{"compound": "the reaction Ru(cod)(CO)3* → Ru(cyclo[CCH2CH2CHCHCH2CH2CH])(CO)3* + H* on Ru(0001) precovered with 10.1 H per nm²", "system": "1.59 nm² cell, cod: 1,5-cyclooctadiene", "method": "r2SCAN+rVV10//rev-vdW-DF2", "remark": "the same calculation in rev-vdW-DF2 missed its lab check on clean surfaces' barriers; the barrier may be far too high, as the path may not begin at the reactant's lowest pose; the search may have missed a lower arrangement of the layer; only an estimate, as no saddle converged", "energy of the transition state relative to the gas-phase reactant [eV]": -3.65, "energy of the transition state less that on the clean surface, both relative to the gas [eV]": 0.78}
{"compound": "SiO2 on pseudomorphic Si0.75Ge0.25(001) with the in-plane lattice constant of Si", "system": "Si dangling bond (backed by two Si and one Ge, a model of the Pb1 centre) near the interface, 1.0 Å into the Si0.75Ge0.25 from interface 1, total charge 0, reaction: Si• + H2S → Si-SH + H", "method": "RPBE", "remark": "one path at one site in one model; an end point may not be fully relaxed; the end is hardly a minimum; not checked against measurements", "energy of the final state relative to the neutral dangling bond alone and H2S in the gas [eV]": 2.65}
{"compound": "amorphous Ga-Zn-O with Ga:Zn = 1:2", "system": "O atom (bonded to 1 Ga and 2 Zn; 3.44 Å from the defect) at an O vacancy with one H 3.9 Å away (charge -1; as H on metal; the missing O was bonded to 4 Zn; the metals nearest to the vacant site are Zn at 1.6 Å, Zn at 1.8 Å, Zn at 1.9 Å, Zn at 2.1 Å and Zn at 2.9 Å)", "method": "DFT (r2SCAN)", "remark": "such values missed their lab check; a learned potential made the glass; it may ionize in a larger cell; metals trap two of the electrons, and in HSE06 such forms are almost never as stable as charge +1", "quadrupole coupling C_Q of ¹⁷O [MHz]": 3.91, "field-gradient asymmetry η": 0.85}
{"compound": "hydroxylated m-HfO2(-111) slab with 2.3 singly coordinated and 2.3 bridge-bonded OH groups per nm² of surface", "system": "C atom (in C9H16HfN2; bonded to H, 2 C and Hf; one of 5 alike) of the adsorbed product of the step O-Hf(C5H5)(NMe2)2* + O → O-Hf(C5H5)(NMe2)(NMeCH2)* + OH (earlier: HfCp(NMe2)3 binds at O-H and loses NMe2 as HNMe2), coverage 0.76 per nm²", "method": "HSE06 ΔSCF on r2SCAN+rVV10 geometries", "remark": "its lab check passed, but had no case like this; the product may have lower forms", "core-level C 1s binding energy (from the vacuum level of the adsorbate-free surface, calibrated to one measured line) [eV]": 289.72}
{"compound": "Pca2₁ Hf0.5Zr0.5O2 with Y on 6.25% and Ta on 6.25% of the cation sites", "system": "(001) film at +2% biaxial strain, one quasi-random Hf14Zr14Y2Ta2O64 cell, lowest unconstrained path found for polarization reversal in 32 formula units", "method": "HSE06 on r2SCAN+rVV10 geometries", "remark": "not checked against measurements; the path passes a structure below both polar states; its saddle is one of uniform reversal", "switching barrier [meV per formula unit]": 1.0}
{"compound": "Al in place of one Ta atom 3.3 Å below the N-terminated ε-TaN(10-11) surface", "method": "RPBE on rescaled rev-vdW-DF2 geometries", "remark": "the same calculation in rev-vdW-DF2 missed its lab check on pure metals", "substitution energy (Al taken from solid Al, Ta returned to solid Ta) [eV]": 1.61}
{"compound": "amorphous In-Zn-O with In:Zn = 2:1", "system": "Zn atom (bonded to 4 O at 1.89 to 2.02 Å), defect-free, quenched sample 4", "method": "r2SCAN with semicore states", "remark": "such values missed their lab check; a learned potential made the glass", "quadrupole coupling C_Q of ⁶⁷Zn [MHz]": 21.6}
{"compound": "hydroxylated anatase TiO2(001) surface (4.7 terminal OH/nm²)", "system": "surface O atom (bonded to 2 H and Ti; donating an H bond to O; 0.4 Å above the adsorbate-free surface's top heavy atom) beside reacted MeSO3H (split into CH3O3S (on Ti) and H (on O)), coverage 0.78 per nm²", "method": "PBEsol ΔSCF on r2SCAN+rVV10 geometries", "remark": "its lab check passed, but had no case like this; the real surface's full reconstruction is left out; other products may be lower", "core-level O 1s binding energy (from the vacuum level of the adsorbate-free surface, calibrated to one measured line) [eV]": 539.10, "core-level O 1s binding-energy shift (relative to the substrate's own line) [eV]": 3.41}
{"compound": "gaseous Te(tBu)Cl", "system": "name: (tert-butyl)chlorotellurium", "method": "binary-encounter-Bethe (BEB) theory on Hartree-Fock orbitals with an ωB97M-V threshold", "remark": "this method missed its lab check", "peak total electron-impact ionization cross section [Å²]": 18.6}
{"compound": "Si(100)-(2×1):Cl with one Cl on each dimer atom", "system": "etch step (*Ge)SiCl3 + *Si-Cl → *Ge-*Si + SiCl4(g), where the two that stay were already bonded before the step (SiCl4 leaving, with a neighbour's Cl; once the site has reacted with 2 Cl2; Ge in place of two of the site's Si neighbours), 1.18 nm² cell", "method": "RPBE//r2SCAN+rVV10", "remark": "not checked against measurements; includes the strain of a crowded layer", "reaction energy (to the adsorbed products, before desorption) [eV]": -2.03}
{"compound": "amorphous In-Zn-O with In:Zn = 1:5", "system": "Zn atom (neighbours O at 1.95, 1.98 and 2.05 Å; H at 1.57 Å; nearest metal Zn at 2.63 Å; 1.57 Å from the defect) at an O vacancy with one H 2.2 Å away (charge -1; as H on metal; the missing O was bonded to 4 Zn; the metals nearest to the vacant site are Zn at 1.6 Å, Zn at 1.6 Å, Zn at 1.9 Å, Zn at 2.3 Å and Zn at 3.4 Å)", "method": "HSE06 ΔSCF on r2SCAN geometries", "remark": "not checked against measurements; a learned potential made the glass; it may ionize in a larger cell; metals trap two of the electrons, and in HSE06 such forms are almost never as stable as charge +1; without the cell's charged background, about 0.2 eV higher per unit of positive charge", "core-level Zn 2p binding-energy shift (relative to its element's mean in the defect-free film) [eV]": -0.01}
{"compound": "alpha-aluminum(III) oxide", "space_group": "#167", "system": "molybdenum-for-aluminum substitution (Mo_Al), charge 0, spin 3/2, about C3 symmetry, nucleus: Al with 6 O at 1.85 to 2.00 Å, 3.53 Å from the atom with the most spin, mean of 3 alike", "method": "r2SCAN on HSE06 geometries", "quadrupole coupling eQVzz/h of ²⁷Al [MHz]": -4.10, "net spin on the atom (in its Voronoi cell) [electrons]": 0.005}
{"compound": "amorphous InGaZnO4", "system": "Ga atom (bonded to 4 O; to 5 O without the defect; 3.23 Å from the defect) at an O vacancy with one H 2.2 Å away (charge -1; as H on metal; the missing O was bonded to 1 Ga and 2 Zn; the metals nearest to the vacant site are Zn at 1.6 Å, Ga at 1.7 Å, Zn at 1.7 Å, Zn at 2.7 Å and Zn at 3.3 Å)", "method": "LAK on r2SCAN geometries", "remark": "such values missed their lab check; a learned potential made the glass; it may ionize in a larger cell; metals trap two of the electrons, and in HSE06 such forms are almost never as stable as charge +1", "quadrupole coupling C_Q of ⁷¹Ga [MHz]": -12.5}
{"compound": "amorphous In-Ga-O with In:Ga = 1:5", "system": "Ga atom (bonded to 4 O at 1.81 to 1.89 Å) (the lower in coupling of 2 such), defect-free, quenched sample 4", "method": "LAK on r2SCAN geometries", "remark": "such values missed their lab check; a learned potential made the glass", "quadrupole coupling C_Q of ⁷¹Ga [MHz]": 17.6}
{"compound": "TaC (tantalum(IV) carbide)", "space_group": "#225", "system": "unsupported (110) film with a thickness of 0.63 nm, made, 4 atomic layers", "method": "DFT (r2SCAN)", "density of states at the Fermi level [states/(eV atom)]": 0.327}
{"compound": "monoclinic gallium sesquioxide", "system": "rhenium-for-gallium substitution (Re_Ga), on the Ga site with 4 O neighbours at a mean 1.84 Å, net spin 0 μB at charge +4 and 1 μB at charge +3, in a metastable form at charge +3", "method": "DFT (r2SCAN)", "remark": "such values missed their lab check", "relaxation energy (charge +4, from the geometry of charge +3) [eV]": 1.11, "relaxation energy (charge +3, from the geometry of charge +4) [eV]": 1.55}
{"compound": "CdTe (cadmium(II) telluride)", "space_group": "#216", "system": "in tension along [221], other stresses relaxed", "method": "DFT (r2SCAN)", "remark": "on a k-mesh that may miss the band edges", "calculated band gap (at 0% tensile strain) [eV]": 1.16, "calculated band gap (at 1% tensile strain) [eV]": 1.12, "calculated band gap (at 2.5% tensile strain) [eV]": 1.06, "calculated band gap (at 5% tensile strain) [eV]": 0.96, "calculated band gap (at 7.5% tensile strain) [eV]": 0.89, "calculated band gap (at 10% tensile strain) [eV]": 0.84}
{"compound": "hydroxylated monoclinic ZrO2 (-111) facet with 4.5 μ-OH groups per nm²", "system": "Cl atom (bonded to Ti, and to Zr of the surface; one of 2 alike) of intact adsorbed TiCl4, coverage 0.75 per nm²", "method": "HSE06 ΔSCF on r2SCAN+rVV10 geometries", "remark": "its lab check passed, but had no case like this; a bond of the surface opens", "core-level Cl 2p3/2 binding energy (from the vacuum level of the adsorbate-free surface, calibrated to one measured line) [eV]": 203.39}
{"compound": "a-GeSe", "system": "reaction Ge-Se + HF → Ge-F + H-Se of one molecule with one Ge-Se bond, at one 2.4 Å bond picked for a low product, with the attacked Ge bonded to 4 Se, and the leaving Se to 2 Ge at an angle of 94° to the bond", "method": "PBE0-D3(BJ) on r2SCAN+rVV10 geometries", "remark": "not checked against measurements; a learned potential made the glass", "energy of the molecule beside the bond before it reacts (relative to the free gas and the empty glass) [eV]": -0.11}
{"compound": "the reaction NH3* → NH2* + H* on Rh(111) precovered with 11.9 F per nm²", "system": "1.01 nm² cell", "method": "harmonic transition-state theory on optB88-vdW//rev-vdW-DF2", "remark": "the same calculation in rev-vdW-DF2 missed its lab check on clean surfaces' barriers; the layer rearranges into a higher form than its reference, and a lower one may exist", "log10 of the backward rate constant in s⁻¹ (300 °C, per site at unit coverages)": 9.8}
{"compound": "InP (indium monophosphide)", "system": "silicon–phosphorus defect pair (Si_In–P_In), charge +2, spin 1/2, about Cs symmetry, nucleus: In with 4 P at 2.54 to 2.63 Å, 6.7 Å from the atom with the most spin", "method": "PBEsol on HSE06 geometries", "remark": "the isotropic part lacks core polarization", "isotropic ¹¹⁵In hyperfine coupling a [MHz]": 135, "axial ¹¹⁵In hyperfine coupling b (A∥ = a + 2b) [MHz]": 12.2}
{"compound": "β-phase Si3N4 (0001) surface with areal densities of 6.0 NH2/nm² and 6.0 NH/nm²", "system": "band of the antisymmetric Si-N stretch of NH2 bonded to two Si (one mode per cell) at the reacting site after the step N-H* + MoCl5 → N-MoCl4* + HCl, 1.5 nm² cell", "method": "rev-vdW-DF2", "remark": "not checked against measurements; other bonds also changed, which the equation doesn't show; the product may have lower forms; less sure, as it couples to atoms that were held", "infrared intensity (per cell, field normal to the surface) [km/mol]": 1.7}
{"compound": "a shorted capacitor of polar (Pca21) Hf0.5Zr0.5O2 (001) between SrO-ended SrVO3(001) electrodes", "system": "8 cation planes thick, ordered alloy, cubic perovskite SrVO3 strained to fit the film, abrupt single-domain model, polarization counted from cubic fluorite", "method": "RPBE on r2SCAN+rVV10 geometries", "remark": "the same calculation in r2SCAN+rVV10 missed its lab check; the electrode is strained by up to 6.8%; sensitive to spin; includes any change in the interface's bonding", "change in the electron barrier on polarization switching (pointing away from the electrode minus toward it) [eV]": -0.75}
{"compound": "non-crystalline In–Ga–Zn oxide with [In]:[Ga]:[Zn] = 3:2:1", "system": "Ga atom (bonded to 4 O; to 5 O without the defect; 2.16 Å from the defect) at an O vacancy (charge 0; the missing O was bonded to 2 In and 1 Ga; nearest metals In at 1.5 Å, In at 1.8 Å, Ga at 2.2 Å, In at 3.6 Å and Ga at 3.7 Å)", "method": "HSE06 on r2SCAN geometries", "remark": "such values missed their lab check; a learned potential made the glass; the structure isn't a minimum in HSE06", "quadrupole coupling C_Q of ⁷¹Ga [MHz]": 19.9}
{"compound": "Co", "space_group": "P63/mmc", "system": "free-standing 1.19 nm thick (0001) film, 6 atomic layers, with 9.6 H atoms/nm² adsorbed in an ordered layer on the top face", "method": "RPBE on rescaled PBEsol geometries", "remark": "this method missed its lab check on elements' work functions", "work function (mean of the top and bottom faces) [eV]": 4.77}
{"compound": "cleavage by aqueous H3PO4 of the Hf–N bond in a HfF3-NHHf(OH)3 cluster modeling the oxidized surface of hafnium nitride", "system": "3 further explicit waters, etchant at 1 mol/L, a path on which the metal first binds the new group", "method": "LC-ωPBE-D3(BJ)/SMD//B3LYP-D4", "remark": "this method missed its lab check; the metal has fewer neighbors than in many solids, so may react far more easily than its film; the metal may hold too few waters; ωB97M-V's barriers on metals are below measured ones; forms with a further bridge, which can be much lower, were left out", "Gibbs energy barrier at 25 °C (largest rise from the reactants or any minimum reached first) [kJ/mol]": 72.2, "log10 of the Eyring rate per bond in s⁻¹ (25 °C, 1 mol/L of etchant)": 0.2}
{"compound": "gas-phase reaction Mo(cyclo[CH2CHCHCHCHCHCH])(CO)2 + Si(OH)(OSiH3)3 → MoH(OSi(OSiH3)3)(cyclo[CH2CHCHCHCHCHCH])(CO)2", "system": "second reactant: a molecular model of a lone silanol; surface modeled: silica", "method": "ωB97M-V//ωB97X-D3(BJ)", "remark": "not checked against measurements", "activation enthalpy at 298 K (from separated reactants, singlet path) [kJ/mol]": -8.9}
{"compound": "ZrSi2", "space_group": "Cmcm", "system": "free-standing 1.91 nm thick (110) film, 32 atomic layers, both faces Si-terminated and cut 0.37 Å above the next Si layer, 300 K, current along [001]", "method": "RPBE on rescaled r2SCAN geometries", "remark": "not checked against measurements", "ballistic conductance per width [G₀/nm]": 5.59, "ballistic conductance per cross-sectional area [×10¹⁵ S/m²]": 0.226, "ratio to the bulk's ballistic conductance per area": 0.592, "ratio to the bulk's conductivity (at the same constant relaxation time)": 0.316}
{"compound": "gaseous FNO2", "system": "name: nitryl fluoride", "method": "G0W0@ωB97X-D3(BJ)//ωB97X-D3(BJ)", "binding energy of occupied level 1 (counted from the highest, with levels of like energy grouped) [eV]": 13.5, "binding energy of occupied level 2 (counted from the highest, with levels of like energy grouped) [eV]": 14.0, "binding energy of occupied level 3 (counted from the highest, with levels of like energy grouped) [eV]": 14.6, "binding energy of occupied level 4 (counted from the highest, with levels of like energy grouped) [eV]": 16.1, "binding energy of occupied level 5 (counted from the highest, with levels of like energy grouped) [eV]": 16.7, "binding energy of occupied level 6 (counted from the highest, with levels of like energy grouped) [eV]": 20.0}
{"compound": "the gas-phase ligand exchange Ta(CH3)3Cl2 + Ga(CH3)3 → Ta(CH3)4Cl + Ga(CH3)2Cl", "method": "ωB97X-D3(BJ)", "Ta-Cl distance (reacting bond in the first reactant) [Å]": 2.33, "Ta-Cl Mayer bond order (reacting bond in the first reactant)": 1.11, "Hirshfeld charge on the Ta in the first reactant [e]": 0.68, "Ga-C distance (reacting bond in the second reactant) [Å]": 1.97, "Ga-C Mayer bond order (reacting bond in the second reactant)": 1.03, "Hirshfeld charge on the Ga in the second reactant [e]": 0.52}
{"compound": "CH3CHOH adsorbed on Mo(110) precovered with 2.3 acac per nm²", "system": "1.75 nm² cell, acac: acetylacetonate", "method": "RPBE//rev-vdW-DF2", "remark": "the same calculation in rev-vdW-DF2 missed its lab check on clean surfaces; the layer has a lower arrangement that the search missed; the clean surface's cell may differ in width", "change in adsorption energy from the clean surface (positive if weaker) [eV]": 0.86}
{"compound": "an extra C atom in amorphous Ru37Ta37N26", "system": "mean over cells, without zero-point energy", "method": "RPBE on rescaled r2SCAN geometries", "remark": "not checked against measurements; an unconverged hop may be higher; a cell of the glass isn't fully settled; the settled glass's own saddles weren't calculated, which makes the barrier unsure; for H in metallic glasses such barriers are mostly above the measured ones; a learned potential made the glass", "activation energy of permeation (per atom, from diamond) [eV]": 1.56, "activation energy of diffusion [eV]": 1.92}